2H-SnS2 [P-3m1]
functional: HSE06+D3
enthalpy of formation: -0.5 eV/atom
observed: formation enthalpy = -167.4 kJ/mol (298 K)